First-principles data

rev-vdW-DF2 gives CHNH2 on the Ni/Si-terminated NiSi(010) surface (b < a < c setting) a net Bader charge on the adsorbate of -1.12 e, a work function change on adsorption (one adsorbate per 1.16 nm²) of -0.64 eV and a highest harmonic wavenumber of the adsorbate of 3388 cm-1.